When CuAu-ordered In₀.₅Ga₀.₅Sb is calculated with SevenNet-l3i5 (machine-learned potential), the transverse elastic wave velocity in the polycrystal is 1.663 km s⁻¹ and the Debye temperature from elastic constants is 172.3 K.